DFT results

According to r²SCAN+rVV10, CdK2Br4 (space group P21) has a principal component of the electric field gradient at the cadmium site of 4.53 ×10²¹ V/m² and an asymmetry parameter η of the Cd EFG tensor of 0.77. According to r²SCAN, Al2InMg (space group P4mm) has a principal component of the electric field gradient at the magnesium site of 0.06 ×10²¹ V/m², an asymmetry parameter η of the Mg EFG tensor of 0.00, an absolute value of the nuclear quadrupole coupling constant of magnesium of 0.272 MHz, a highest nuclear quadrupole resonance frequency of magnesium of 0.081 MHz, a principal component of the electric field gradient at the indium site of -1.31 ×10²¹ V/m² and an asymmetry parameter η of the In EFG tensor of 0.00.